Calculated properties

* orthorhombic Co6PdPt5 in #71: EAM (force field) bulk modulus 233 GPa
* monoclinic gallium(I) chloride in #12: DFT-LDA hole mass (harmonic mean over directions) 0.129 m_e
* orthorhombic NiCo2TiSi2 in #31: OFR2 density of states within about 0.4 eV of the Fermi level 0.754 states/eV per atom
* ordered HfS1.4Se0.6, two-dimensional (2D) nanosheet: hybrid DFT (HSE06) calculated widest gap near the Fermi level 1.769 eV, calculated gap between filled and empty levels 1.769 eV
* orthorhombic CdPb3S4 in #44, indium substitutional on lead (InPb) (5-fold site), 1-in-9 replacement: rev-vdW-DF2 (remark: doubtful: the moment doesn't fit the electron count, so bands are partly filled on this k-mesh) net spin moment of the cell 0.686 μB, largest spin moment on one atom 0.141 μB
* tetragonal silver aluminum diselenide(101) slab in #84, d_slab = 17.2 Å: HSEsol ionization energy 6.57 eV
* tetragonal NiRuLaAs2 in #129: DFT (PBEsol) elastic constant C33 218.7 GPa, elastic constant C44 81.86 GPa, Poisson's ratio (Hill average) 0.293, longitudinal speed of sound in a polycrystal 5.233 km/s, transverse speed of sound in a polycrystal 2.830 km/s, elastic Debye temperature 364.6 K
* triclinic ordered MgSi0.5Ge0.5O3 in #1: rev-vdW-DF2 calculated gap between filled and empty levels 0.545 eV
* monoclinic ordered MoSSe0.5Te0.5 in #8, two-dimensional (2D) nanosheet, 1-layer: HSE06+BSE binding energy of the lowest direct exciton 0.499 eV, energy of the lowest bright exciton 1.450 eV
* orthorhombic PtIr5W2 in #38, neutral platinum vacancy (VPt), relative to the pure elements, supercell of 32 atoms: revTPSS (remark: doubtful: it includes the strain energy of another functional's geometry) formation energy 2.72 eV
* rhombohedral SmNaSe2(11-20) slab in #166, d_slab = 4.2 Å: DFT (r2SCAN) (remark: doubtful: it includes the strain energy of another functional's geometry) surface energy 0.61 J/m2
* rhombohedral RhAg2Cl6 in #148, neutral oxygen interstitial (O_i), 36-atom simulation cell: DFT (PBEsol) density of states within about 0.4 eV of the Fermi level 0.698 states/eV per atom